Computed values

r2SCAN+rVV10 with HSE06 band edges gives the orthorhombic Sb2S3(100)/cubic Gd2O3(110) interface (remark: 4f levels left out) an E_v(Sb2S3) - E_v(Gd2O3) of 1.66 eV and an E_c(Sb2S3) - E_c(Gd2O3) of -1.94 eV.

r2SCAN+rVV10 with HSE06 band edges predicts that the orthorhombic BaTiO3(100)/trigonal Nd2O2Se(01-11) interface (remark: 4f levels left out) has an E_v(BaTiO3) - E_v(Nd2O2Se) of -1.81 eV and an E_c(BaTiO3) - E_c(Nd2O2Se) of -1.28 eV.

HSE06 + spin-orbit coupling predicts that the AlP0.375As0.625–Ga0.375In0.625P heterointerface on GaAs(110) has an E_c(Ga0.375In0.625P) - E_c(AlP0.375As0.625) of 0.059 eV, an E_v(AlP0.375As0.625) - E_v(Ga0.375In0.625P) of -0.285 eV, a calculated bandgap of AlP0.375As0.625 of 1.986 eV and a calculated bandgap of Ga0.375In0.625P of 1.761 eV.

r2SCAN+rVV10 predicts that stannite Cu2CdSnTe4(001) covered by zinc-blende AlSb(100) has a work of separation (WoS) of 1.15 J m-2, a shortest film–substrate distance of 2.53 Å and a potential step due to the interface dipole of 0.87 eV.

r2SCAN with HSE06 band edges predicts that the Nb5Si3/Si(001) interface, with segregated S (remark: this method failed its lab check) has a Φ_Bn of 0.38 eV and a Φ_Bp of 0.74 eV.

r2SCAN meta-GGA gives Ir3Hf in contact with a-SiO2 (remark: a learned potential made the glass) an effective work function of 4.316 eV and a vacuum work function of the separated metal slab of 4.043 eV.

a dielectric-dependent hybrid + spin-orbit coupling gives the β-AlGaO3–β-In0.5Al1.5O3 heterointerface on β-AlGaO3(010) an E_c(β-In0.5Al1.5O3) - E_c(β-AlGaO3) of -0.433 eV, a calculated bandgap of β-AlGaO3 of 6.405 eV and a calculated bandgap of β-In0.5Al1.5O3 of 6.210 eV.

r2SCAN+rVV10 with HSE06 band edges gives the tetragonal Sn(101)/orthorhombic P(010) contact (remark: this method failed a lab check: a barrier's change between two metals on one substrate) a Φ_Bn of 0.21 eV and a Φ_Bp of 0.18 eV.

r2SCAN with HSE06 band edges predicts that the RuGa/AlGaN2(000-1) interface (remark: this method failed its lab check) has a Φ_Bn of 2.39 eV and a Φ_Bp of 1.79 eV.

dielectric-dependent PBE0 gives the a-Hf0.6P0.4O1.6N0.4/4H-SiC interface (remark: a learned potential made the glass) a calculated gate dielectric bandgap of 6.226 eV.

r2SCAN+rVV10 gives the TiS2/Bi2Se3 monolayer junction an unrelaxed interfacial cleavage energy of 0.250 J m-2, an interlayer distance of 3.248 Å, a contact work function of 6.004 eV and a sheet-induced vacuum level shift of -0.213 eV.

r2SCAN+rVV10 predicts that hexagonal ZnS(10-10) covered by trigonal HfS2(0001) has a work of separation (WoS) of 0.29 J m-2, a shortest film–substrate distance of 2.61 Å and a potential step due to the interface dipole of -0.66 eV.